Calculated properties

1. Ba<sub>3</sub>Zn<sub>10</sub>In [Immm]: r2SCAN meta-GGA optical reflectivity R at 450 nm 64 %, optical reflectivity R at 550 nm 69 %, optical reflectivity R at 633 nm 67 %, optical reflectivity R at 650 nm 67 %
2. B19 AuCd [Pmma]: r2SCAN meta-GGA Au-5d N(E<sub>F</sub>) per eV per Au atom 0.049, Cd-4d N(E<sub>F</sub>) per eV per Cd atom 0.005